Calculated properties

Al3MnSi2Y3 (space group P-62m) by optPBE-vdW → V/N 19.4 Å3/atom
Al5Ru (space group P-3m1) by MS0 → V/N 15.6 Å3/atom